Simulation summary

| formula | space group | theory | average electron effective mass [m_e] |
|---|---|---|---|
| Sc2CrHfS6 | R3 | DFT-r2SCAN | 3.20 |